Calculated properties

Calculations on ScPd2Sb (Fm-3m) with r²SCAN yield an average DOS within approximately ±0.4 eV of the Fermi level of 0.316 states/eV per atom.
Calculations on Ti₈FeCo₃In₄ (P1) (at 12 gigapascals) with r2SCAN+rVV10 yield an average DOS within approximately ±0.4 eV of the Fermi level of 0.812 states/eV per atom.
Calculations on MnIr₃ (Cmcm) with HISS yield an average DOS within approximately ±0.4 eV of the Fermi level of 0.543 states/eV per atom and a maximum site-projected spin moment of 4.019 μ_B.
With r²SCAN, we obtain for TiAlB4 (P6/mmm) (+3% biaxial strain in the (11-20) plane, other dimensions held) an average DOS within approximately ±0.4 eV of the Fermi level of 0.203 states/eV per atom, a total energy per atom referenced to zero strain of 25.59 meV per atom and a mean in-plane stress σ∥ (positive = tensile) of 15.19 GPa.
Calculations on Fe₁₃Ga₃ (Amm2) with r²SCAN yield an average DOS within approximately ±0.4 eV of the Fermi level of 0.518 states/eV per atom, a spin polarization near EF of -38.38 % and a maximum site-projected spin moment of 2.728 μ_B.
With r2SCAN+rVV10, we obtain for TaNbZr₂Se₆Te₂ (P3m1) (constrained to the TaNbPt₂Se₆Te₂ lattice) an average DOS within approximately ±0.4 eV of the Fermi level of 0.396 states/eV per atom.
With SG4, we obtain for W₄Cr₉ (R-3m) ((0001) biaxial strain, ε∥ = -2.4%, ε⊥ = 0) an average DOS within approximately ±0.4 eV of the Fermi level of 1.072 states/eV per atom.
Calculations on Fe₅Pt₆Ni (Cmmm) with TM yield an average DOS within approximately ±0.4 eV of the Fermi level of 0.762 states/eV per atom, a spin polarization near EF of -51.34 % and a maximum site-projected spin moment of 3.171 μ_B.